At the HSE06 ΔSCF on r²SCAN geometries level, an In atom (neighbours O at 2.11, 2.13, 2.19, 2.41 and 2.41 Å; H at 1.92 Å; nearest metal Ga at 2.97 Å; 1.92 Å from the defect) at an O vacancy holding two H (charge 0; as two H on metals; the missing O was bonded to 2 In and 2 Zn; nearest metals Zn at 2.1 Å, In at 2.2 Å, Zn at 2.6 Å, In at 3.2 Å and Ga at 3.4 Å) in InGaZnO4 (amorphous, low density, 5.24 g/cm³) (remark: not checked against measurements; a learned potential made the glass; includes a lasting rearrangement of the glass) shows a core-level In 3d binding-energy shift (relative to its element's mean in the defect-free film) of 0.57 eV.